Computed values

According to r2SCAN meta-GGA, GeSr2 [Fm-3m] has a theoretical bandgap of 0.56 eV.